Simulation summary

According to DFT-r2SCAN, S on O's site next to Sr on Hf's site in monoclinic HfO2 (P21/c) (charge +2, on the O site with 3 Hf at 2.04 to 2.14 Å) (remark: such values missed their lab check, which had only other elements) has a Hf 4f binding energy shift relative to defect-free bulk in the initial-state approximation (single atom 2.6 Å from the defect centre) of 0.57 eV, a Hf 4f binding energy shift relative to defect-free bulk in the initial-state approximation (single atom 3.3 Å from the defect centre) of 0.38 eV, a Hf 4f binding energy shift relative to defect-free bulk in the initial-state approximation (single atom 3.5 Å from the defect centre) of 0.38 eV and a Hf 4f binding energy shift relative to defect-free bulk in the initial-state approximation (single atom 3.7 Å from the defect centre) of 0.63 eV.